PBE+D3(BJ) run on ordered In₀.₅Ga₀.₅Bi (P-4m2, no. 115), (001) facet, 14.3 Å slab (remark: doubtful: it includes the strain energy of another functional's geometry) finished: surface formation energy = 0.47 J/m2